Simulation summary

Q: What does r2SCAN meta-GGA give for the Ta_Si substitutional defect at the Σ11 (113) symmetric [1-10]-tilt grain boundary in fluorite NiSi<sub>2</sub> (on the most open Si site of the GB, 1 solute/0.72 nm²) (remark: not checked against measurements; the solute relaxes over 1 Å off that site)?
A: The segregation energy from its most stable form, off the lattice sites beside an empty Si site, in bulk NiSi2 (negative if bound) is -0.09 eV.